First-principles data

compound	symmetry	method	result
cubic H1 Lu1 O1	#216	hybrid DFT (HSE06)	calculated min. direct gap 5.61 eV
orthorhombic Nd2 Sb1 Te3	#49	r2SCAN+rVV10	plasma frequency spread Δωp (max − min) 5.34 eV